At the r2SCAN+rVV10 level, the reaction GeCl2(g) + Cl* → GeCl3* (insertion in a surface bond) at a surface Si atom on (2×1) phase of Cl-capped Si(001) (2.36 nm² cell) shows a TS bond length of the new Ge-Si bond of 2.56 angstrom, a TS bond length of the new Ge-Cl bond of 2.42 angstrom and a saddle-point distance R(Si···Cl) of the bond broken in the reaction of 2.49 angstrom.